| formula | case | functional | remark | nuclear quadrupole coupling constant C_Q of ⁶⁷Zn [MHz] |
|---|---|---|---|---|
| amorphous In-Ga-Zn oxide (In:Ga:Zn = 1:3:2) | Zn atom (bonded to 4 O at 1.89 to 1.98 Å), defect-free, quenched sample 6 | HSE06 on r²SCAN geometries | such values missed their lab check; a learned potential made the glass | 22.3 |